Calculated properties

the gas-phase reaction Sn(SiH3)4 → Sn(SiH3)3 + SiH3 by a collision-limit estimate on PBE0-D3(BJ) (remark: not checked against measurements) => log10 of an upper bound on the high-pressure rate constant in s⁻¹ (200 °C) -9.7, log10 of an upper bound on the high-pressure rate constant in s⁻¹ (300 °C) -4.7, log10 of an upper bound on the high-pressure rate constant in s⁻¹ (400 °C) -1.1
the gas-phase reaction V(SMe)4 → V(SMe)3 + SMe by a collision-limit estimate on r²SCAN-D4//PBE0-D3(BJ) (remark: not checked against measurements) => log10 of an upper bound on the high-pressure rate constant in s⁻¹ (200 °C) -11.7, log10 of an upper bound on the high-pressure rate constant in s⁻¹ (300 °C) -6.3, log10 of an upper bound on the high-pressure rate constant in s⁻¹ (400 °C) -2.5
gas-phase reaction GaMe2(CH2tBu) → GaMe2 + CH2tBu by a collision-limit estimate on ωB97M(2)//PBE0-D3(BJ) (remark: not checked against measurements) => log10 of an upper bound on the high-pressure rate constant in s⁻¹ (200 °C) -14.6, log10 of an upper bound on the high-pressure rate constant in s⁻¹ (300 °C) -8.6, log10 of an upper bound on the high-pressure rate constant in s⁻¹ (400 °C) -4.4
gas-phase reaction Mg(Me-amd)2 → Mg(Me-amd) + Me-amd, Me-amd: N,N'-dimethylacetamidinato by a collision-limit estimate on ωB97M-V//PBE0-D3(BJ) (remark: not checked against measurements) => log10 of an upper bound on the high-pressure rate constant in s⁻¹ (200 °C) -28.1, log10 of an upper bound on the high-pressure rate constant in s⁻¹ (300 °C) -19.7, log10 of an upper bound on the high-pressure rate constant in s⁻¹ (400 °C) -13.7
gas-phase reaction [BH2(SMe)]2 → 2 BH2(SMe) by a collision-limit estimate on ωB97M(2)//PBE0-D3(BJ) (remark: not checked against measurements) => log10 of an upper bound on the high-pressure rate constant in s⁻¹ (200 °C) 10.5, log10 of an upper bound on the high-pressure rate constant in s⁻¹ (300 °C) 12.0, log10 of an upper bound on the high-pressure rate constant in s⁻¹ (400 °C) 13.0
gas-phase reaction GeCl3I → GeCl3 + I by a collision-limit estimate on r²SCAN-D4//PBE0-D3(BJ) (remark: not checked against measurements) => log10 of an upper bound on the high-pressure rate constant in s⁻¹ (200 °C) -8.7, log10 of an upper bound on the high-pressure rate constant in s⁻¹ (300 °C) -4.2, log10 of an upper bound on the high-pressure rate constant in s⁻¹ (400 °C) -1.1
the gas-phase reaction Si(CH2tBu)F3 → SiF3 + CH2tBu by a collision-limit estimate on ωB97M-V//PBE0-D3(BJ) (remark: not checked against measurements) => log10 of an upper bound on the high-pressure rate constant in s⁻¹ (200 °C) -26.5, log10 of an upper bound on the high-pressure rate constant in s⁻¹ (300 °C) -18.3, log10 of an upper bound on the high-pressure rate constant in s⁻¹ (400 °C) -12.6
gas-phase reaction WOBr4 → WOBr3 + Br by a collision-limit estimate on ωB97M-V//PBE0-D3(BJ) (remark: not checked against measurements) => log10 of an upper bound on the high-pressure rate constant in s⁻¹ (200 °C) -1.8, log10 of an upper bound on the high-pressure rate constant in s⁻¹ (300 °C) 1.6, log10 of an upper bound on the high-pressure rate constant in s⁻¹ (400 °C) 3.9
gas-phase reaction Hf(nPr)Cl3 → HfCl3 + nPr by a collision-limit estimate on ωB97M-V//PBE0-D3(BJ) (remark: not checked against measurements) => log10 of an upper bound on the high-pressure rate constant in s⁻¹ (200 °C) -14.5, log10 of an upper bound on the high-pressure rate constant in s⁻¹ (300 °C) -8.6, log10 of an upper bound on the high-pressure rate constant in s⁻¹ (400 °C) -4.4
gas-phase reaction AuMe(SMe2) → AuMe + Me2S by a collision-limit estimate on PBE0-D3(BJ) (remark: not checked against measurements) => log10 of an upper bound on the high-pressure rate constant in s⁻¹ (200 °C) 2.2, log10 of an upper bound on the high-pressure rate constant in s⁻¹ (300 °C) 4.8, log10 of an upper bound on the high-pressure rate constant in s⁻¹ (400 °C) 6.6
gas-phase reaction Mn(tfac)2 → Mn(tfac) + tfac, tfac: trifluoroacetylacetonato by a collision-limit estimate on PBE0-D3(BJ) (remark: not checked against measurements) => log10 of an upper bound on the high-pressure rate constant in s⁻¹ (200 °C) -28.5, log10 of an upper bound on the high-pressure rate constant in s⁻¹ (300 °C) -19.9, log10 of an upper bound on the high-pressure rate constant in s⁻¹ (400 °C) -13.9
gas-phase reaction Ru(C6H6)(dmbd) → Ru(dmbd) + C6H6, dmbd: 2,3-dimethylbutadiene by a collision-limit estimate on ωB97M-V//PBE0-D3(BJ) (remark: not checked against measurements; unsure, as CCSD(T) disagrees) => log10 of an upper bound on the high-pressure rate constant in s⁻¹ (200 °C) -13.4, log10 of an upper bound on the high-pressure rate constant in s⁻¹ (300 °C) -7.8, log10 of an upper bound on the high-pressure rate constant in s⁻¹ (400 °C) -3.8